Compound, Space group, Method, Result
Mn3CoNi4, C2/m, DFT (r2SCAN), energy lowering from the most stable collinear to a spiral spin structure 0.0 meV per magnetic atom; spin-spiral rotation angle per unit length 0 ° per nm; deviation from collinearity of the nearest mutually rotated spins in the spin spiral 0.00 °; proportion of the spin-twist energy penalty cancelled by competing interactions 5 %
Br₇Li₇MgMn₆Se₇, "P3, No. 143", r²SCAN+U+rVV10, energy lowering from the most stable collinear to a spiral spin structure 2.1 meV per magnetic atom; spin-spiral rotation angle per unit length 341 ° per nm; modulation period of the spiral spin structure 11 Å; deviation from collinearity of the nearest mutually rotated spins in the spin spiral 89 °
MnAu5, P-3m1, DFT (r2SCAN), energy lowering from the most stable collinear to a spiral spin structure 0.0 meV per magnetic atom; spin-spiral rotation angle per unit length 0 ° per nm; deviation from collinearity of the nearest mutually rotated spins in the spin spiral 0.00 °
Cu₂NaO₂, "C2/m, No. 12", r²SCAN+U, energy lowering from the most stable collinear to a spiral spin structure 1.4 meV per magnetic atom; modulation period of the spiral spin structure 16 Å; deviation from collinearity of the nearest mutually rotated spins in the spin spiral 64 °; spin-spiral rotation angle per unit length 219 ° per nm